Computed values

| Crystal | Symmetry | Functional | Shortest distance from Nb to its first shell of neighbours [Å] | Longest distance from Nb to its first shell of neighbours [Å] |
|---|---|---|---|---|
| TaNb2MoC4 | Cm | r2SCAN | 2.187 | 2.308 |
| β-NbPt3 | - | r2SCAN | 2.732 | 2.860 |